First-principles data

PBEsol on HSE06 geometries predicts that the C_B-O_N complex in boron nitride (F4̄3m) (Q = -1, S = 1/2, point group ~Cs) has a total spin-up minus spin-down population of the B atoms of 0.14 electrons, a total spin-up minus spin-down population of the C atoms of 0.59 electrons, a total spin-up minus spin-down population of the N atoms of 0.21 electrons and a total spin-up minus spin-down population of the O atoms of 0.06 electrons.